DFT results

Compound & Space group & Theory & Formation enthalpy [eV atom⁻¹] \\
\hline
Pu$_2$LaLi$_3$S$_6$ & C2/m, #12 & r2SCAN & -1.97 \\
V$_2$ThCdO$_8$ & I$\bar{4}$m2, #119 & r2SCAN & -2.81 \\
Zn$_5$Au$_6$Ca$_3$ & Pmmn, #59 & r2SCAN & -0.56 \\
Co$_3$MnTi$_2$ & P6$_3$/mmc, #194 & r2SCAN & -0.23 \\
MgNaSbTe$_3$ & P2$_1$/m, #11 & r²SCAN+rVV10 & -0.64 \\
Pd$_2$LaCaAs$_2$ & P$\bar{3}$m1, #164 & r2SCAN & -1.25 \\
NaAg2RhF8 & P-1 & r2SCAN & -1.77 \\
Fe$_2$CaGe$_3$ & Cmcm, #63 & r2SCAN & -0.15 \\
Ga$_4$Pt$_2$Ti$_3$ & C2/m, #12 & r2SCAN & -0.75 \\
NiCoHf$_4$P$_2$ & Pm, #6 & r2SCAN & -0.98 \\
In$_2$ZrY & P4/mmm, #123 & r2SCAN & -0.49 \\
Ga$_4$AuRh$_5$ & P4/mmm, #123 & r2SCAN & -0.59 \\
Fe$_3$NbTa$_2$ & P4/mmm, #123 & r2SCAN & -0.01 \\
UCaKCl$_6$ & P$\bar{3}$1c, #163 & r²SCAN+U & -2.41 \\
Ti3MnB4 & Pmmm & r2SCAN & -0.87 \\
Li3CeY2Te6 & C2/m & r²SCAN+rVV10 & -1.52 \\
PdNi$_9$Fe$_2$ & P4/mmm, #123 & r2SCAN & -0.07 \\
Ir$_4$RhY$_2$B$_4$ & Fmmm, #69 & r2SCAN & -0.82 \\
Pt$_8$Rh$_2$Cr & C2/m, #12 & r2SCAN & -0.14 \\
ZrFeI$_6$ & P$\bar{3}$1m, #162 & r²SCAN+U+rVV10 & -0.82 \\
Sr2Ag12Ga5 & R-3m & r2SCAN & -0.16 \\
TlCsSiF$_6$ & P312, #149 & r2SCAN & -3.09 \\
Zn$_2$PdZr$_2$ & P4/mbm, #127 & r2SCAN & -0.43 \\
PtYbGe$_2$ & Immm, #71 & r2SCAN & -0.85 \\